C₂₁H₁₆Cl₂O in C2/c
functional: r²SCAN+rVV10
number of electrons in occupied 2p states per C atom: 2.8
occupied C 2p band centre relative to the VBM: -5.04 eV
number of electrons in occupied 1s states per H atom: 0.7
occupied H 1s band centre relative to the VBM: -5.64 eV
number of electrons in occupied 2p states per O atom: 4.6
occupied O 2p band centre relative to the VBM: -2.76 eV

Pd1 Pt2 Y3 in Cmmm
functional: DFT (r2SCAN)
number of electrons in occupied 4d states per Y atom: 2.0
yttrium 4d band centre (filled states only, Fermi level at zero): -2.89 eV
number of electrons in occupied 4d states per Pd atom: 9.3
palladium 4d band centre (filled states only, Fermi level at zero): -3.35 eV
number of electrons in occupied 5d states per Pt atom: 9.0
platinum 5d band centre (filled states only, Fermi level at zero): -3.55 eV

Ga2 S2 Te2 Zn1 in C2
functional: r²SCAN+rVV10
number of electrons in occupied 3d states per Zn atom: 10
occupied Zn 3d band centre relative to the VBM: -7.05 eV
number of electrons in occupied 4s states per Ga atom: 1.1
occupied Ga 4s band centre relative to the VBM: -7.65 eV
number of electrons in occupied 4p states per Ga atom: 1.8
number of electrons in occupied 5s states per Te atom: 1.7

Sn1 Sr2 Zn3 in Fmmm
functional: DFT (r2SCAN)
number of electrons in occupied 3d states per Zn atom: 10
zinc 3d band centre (filled states only, Fermi level at zero): -7.32 eV
number of electrons in occupied 5s states per Sn atom: 1.7
tin 5s band centre (filled states only, Fermi level at zero): -7.23 eV
number of electrons in occupied 5p states per Sn atom: 4.2
tin 5p band centre (filled states only, Fermi level at zero): -1.87 eV

beta-Y2Si2O7 in C2/m
functional: DFT (r2SCAN)
number of electrons in occupied 4d states per Y atom: 1.1
occupied Y 4d band centre relative to the VBM: -2.67 eV
number of electrons in occupied 3p states per Si atom: 0.9
occupied Si 3p band centre relative to the VBM: -3.86 eV
number of electrons in occupied 2p states per O atom: 5.1
occupied O 2p band centre relative to the VBM: -2.17 eV

Ac1 Al1 H6 in R3̄m
functional: DFT (r2SCAN)
number of electrons in occupied 6d states per Ac atom: 1.8
occupied Ac 6d band centre relative to the VBM: -2.60 eV
number of electrons in occupied 5f states per Ac atom: 0.5
occupied Ac 5f band centre relative to the VBM: -1.69 eV
number of electrons in occupied 3p states per Al atom: 1.8
occupied Al 3p band centre relative to the VBM: -2.99 eV

Br6 Cs2 K1 P1 in P2₁/c
functional: r²SCAN+rVV10
number of electrons in occupied 5p states per Cs atom: 6.0
occupied Cs 5p band centre relative to the VBM: -7.17 eV
number of electrons in occupied 3p states per K atom: 6.0
occupied K 3p band centre relative to the VBM: -12.55 eV
number of electrons in occupied 3p states per P atom: 2.4
number of electrons in occupied 4p states per Br atom: 5.5

Ag1 Cu3 in C2/m
functional: DFT (r2SCAN)
number of electrons in occupied 3d states per Cu atom: 9.8
copper 3d band centre (filled states only, Fermi level at zero): -2.79 eV
number of electrons in occupied 4d states per Ag atom: 9.8
silver 4d band centre (filled states only, Fermi level at zero): -5.22 eV

Y6Pd2C in P21/c
functional: DFT (r2SCAN)
number of electrons in occupied 4d states per Y atom: 1.9
yttrium 4d band centre (filled states only, Fermi level at zero): -1.70 eV
number of electrons in occupied 4d states per Pd atom: 9.2
palladium 4d band centre (filled states only, Fermi level at zero): -3.49 eV
number of electrons in occupied 2p states per C atom: 3.4
carbon 2p band centre (filled states only, Fermi level at zero): -2.24 eV

I1 Pt1 Te2 in C2/m
functional: r²SCAN+rVV10
number of electrons in occupied 5d states per Pt atom: 8.9
platinum 5d band centre (filled states only, Fermi level at zero): -3.83 eV
number of electrons in occupied 5s states per Te atom: 1.9
tellurium 5s band centre (filled states only, Fermi level at zero): -11.51 eV
number of electrons in occupied 5p states per Te atom: 3.9
tellurium 5p band centre (filled states only, Fermi level at zero): -3.52 eV

La5 O13 Si3 in P6₃/m
functional: DFT (r2SCAN)
number of electrons in occupied 5d states per La atom: 1.1
occupied La 5d band centre relative to the VBM: -7.36 eV
number of electrons in occupied 4f states per La atom: 0.2
occupied La 4f band centre relative to the VBM: -5.01 eV
number of electrons in occupied 3p states per Si atom: 0.9
occupied Si 3p band centre relative to the VBM: -8.94 eV

Ga1 Zn16 Zr2 in R3m
functional: DFT (r2SCAN)
number of electrons in occupied 4d states per Zr atom: 3.8
zirconium 4d band centre (filled states only, Fermi level at zero): -2.15 eV
number of electrons in occupied 3d states per Zn atom: 10
zinc 3d band centre (filled states only, Fermi level at zero): -8.18 eV
number of electrons in occupied 4s states per Ga atom: 1.6
gallium 4s band centre (filled states only, Fermi level at zero): -7.13 eV

Ag2 As1 P1 S4 in P1
functional: r²SCAN+rVV10
number of electrons in occupied 3p states per S atom: 4.5
occupied S 3p band centre relative to the VBM: -3.18 eV

Cs2PtPo2 in Immm
functional: r²SCAN+rVV10
number of electrons in occupied 5p states per Cs atom: 6.0
occupied Cs 5p band centre relative to the VBM: -9.32 eV
number of electrons in occupied 5d states per Pt atom: 9.1
occupied Pt 5d band centre relative to the VBM: -2.32 eV
number of electrons in occupied 6p states per Po atom: 4.7
occupied Po 6p band centre relative to the VBM: -2.11 eV

As4 Hf1 Ni2 Pd2 Ti2 in Pm
functional: DFT (r2SCAN)
number of electrons in occupied 5d states per Hf atom: 3.1
hafnium 5d band centre (filled states only, Fermi level at zero): -3.28 eV
number of electrons in occupied 3d states per Ti atom: 2.9
titanium 3d band centre (filled states only, Fermi level at zero): -2.30 eV
number of electrons in occupied 3d states per Ni atom: 8.9
nickel 3d band centre (filled states only, Fermi level at zero): -2.33 eV

C1 Eu2 I3 Li1 N2 in Fd3̄m
functional: DFT (r2SCAN)
number of electrons in occupied 2p states per N atom: 3.9
occupied N 2p band centre relative to the VBM: -5.64 eV
number of electrons in occupied 5p states per I atom: 5.4
occupied I 5p band centre relative to the VBM: -4.15 eV

C₈HKN₄O₂ in P2₁/c
functional: r²SCAN+rVV10
number of electrons in occupied 2p states per N atom: 3.6
occupied N 2p band centre relative to the VBM: -4.00 eV
number of electrons in occupied 1s states per H atom: 0.5
occupied H 1s band centre relative to the VBM: -8.75 eV

In1 La2 O6 Rb3 in C2/m
functional: DFT (r2SCAN)
number of electrons in occupied 4p states per Rb atom: 5.9
occupied Rb 4p band centre relative to the VBM: -10.08 eV
number of electrons in occupied 5d states per La atom: 1.2
occupied La 5d band centre relative to the VBM: -1.58 eV
number of electrons in occupied 4f states per La atom: 0.2
occupied La 4f band centre relative to the VBM: -0.64 eV

Rb4P2O7 in P63/mmc
functional: DFT (r2SCAN)
number of electrons in occupied 4p states per Rb atom: 6.0
occupied Rb 4p band centre relative to the VBM: -9.20 eV
number of electrons in occupied 3p states per P atom: 1.1
occupied P 3p band centre relative to the VBM: -4.74 eV
number of electrons in occupied 2p states per O atom: 5.1
occupied O 2p band centre relative to the VBM: -2.28 eV

Cu2 Ga1 Pd3 in Cmmm
functional: DFT (r2SCAN)
number of electrons in occupied 4d states per Pd atom: 9.4
palladium 4d band centre (filled states only, Fermi level at zero): -3.27 eV
number of electrons in occupied 3d states per Cu atom: 9.8
copper 3d band centre (filled states only, Fermi level at zero): -2.34 eV
number of electrons in occupied 4s states per Ga atom: 1.1
gallium 4s band centre (filled states only, Fermi level at zero): -7.40 eV

Ca4 Ir3 in C2/c
functional: DFT (r2SCAN)
number of electrons in occupied 5d states per Ir atom: 8.4
iridium 5d band centre (filled states only, Fermi level at zero): -2.62 eV

Fe4 Mg1 Mo1 in F4̄3m
functional: DFT (r2SCAN)
number of electrons in occupied 4d states per Mo atom: 5.5
molybdenum 4d band centre (filled states only, Fermi level at zero): -2.70 eV
number of electrons in occupied 3d states per Fe atom: 6.8
iron 3d band centre (filled states only, Fermi level at zero): -2.61 eV

Mg2Ta2O7 in P-1
functional: DFT (r2SCAN)
number of electrons in occupied 5d states per Ta atom: 2.3
occupied Ta 5d band centre relative to the VBM: -3.39 eV
number of electrons in occupied 2p states per O atom: 5.1
occupied O 2p band centre relative to the VBM: -1.98 eV

C2H7NO3S in P21/c
functional: r²SCAN+rVV10
number of electrons in occupied 2p states per C atom: 3.1
occupied C 2p band centre relative to the VBM: -4.69 eV
number of electrons in occupied 1s states per H atom: 0.6
occupied H 1s band centre relative to the VBM: -5.60 eV
number of electrons in occupied 2p states per O atom: 4.9
occupied O 2p band centre relative to the VBM: -2.31 eV

Ag6 Au1 Sn1 in P6̄m2
functional: DFT (r2SCAN)
number of electrons in occupied 5p states per Sn atom: 3.3
tin 5p band centre (filled states only, Fermi level at zero): -3.41 eV

Au2 Ge1 Si1 Y2 in P6̄m2
functional: DFT (r2SCAN)
number of electrons in occupied 4p states per Ge atom: 3.4
germanium 4p band centre (filled states only, Fermi level at zero): -3.06 eV
number of electrons in occupied 3p states per Si atom: 3.4
silicon 3p band centre (filled states only, Fermi level at zero): -3.03 eV

Cu₂(OH)₃Cl (copper oxychloride) in Pnma
functional: r²SCAN+U
number of electrons in occupied 3d states per Cu atom: 9.2
occupied Cu 3d band centre relative to the VBM: -3.33 eV
number of electrons in occupied 2p states per O atom: 5.1
occupied O 2p band centre relative to the VBM: -3.79 eV
number of electrons in occupied 1s states per H atom: 0.3
occupied H 1s band centre relative to the VBM: -6.19 eV

C₉H₁₂N₄O₃ in P1̄
functional: r²SCAN+rVV10
number of electrons in occupied 2p states per C atom: 2.6
occupied C 2p band centre relative to the VBM: -5.19 eV
number of electrons in occupied 1s states per H atom: 0.6
occupied H 1s band centre relative to the VBM: -6.63 eV
number of electrons in occupied 2p states per O atom: 4.8
occupied O 2p band centre relative to the VBM: -3.20 eV

Al1 Co1 Mn1 O4 in P4₁22
functional: r²SCAN+U
number of electrons in occupied 2p states per O atom: 5.1
occupied O 2p band centre relative to the VBM: -4.03 eV

Br6 Cs2 Ni1 Rb1 in P3̄m1
functional: r²SCAN+U+rVV10
number of electrons in occupied 4p states per Br atom: 5.6
bromine 4p band centre (filled states only, Fermi level at zero): -1.39 eV

Ir1 Pt2 in I4/mmm
functional: DFT (r2SCAN)
number of electrons in occupied 5d states per Ir atom: 7.9
iridium 5d band centre (filled states only, Fermi level at zero): -3.52 eV
number of electrons in occupied 5d states per Pt atom: 8.9
platinum 5d band centre (filled states only, Fermi level at zero): -3.86 eV

Ag1 As2 Ba1 Cu1 in I4̄m2
functional: DFT (r2SCAN)
number of electrons in occupied 5p states per Ba atom: 6.0
barium 5p band centre (filled states only, Fermi level at zero): -13.84 eV
number of electrons in occupied 3d states per Cu atom: 9.8
copper 3d band centre (filled states only, Fermi level at zero): -2.87 eV
number of electrons in occupied 4d states per Ag atom: 9.8
silver 4d band centre (filled states only, Fermi level at zero): -5.33 eV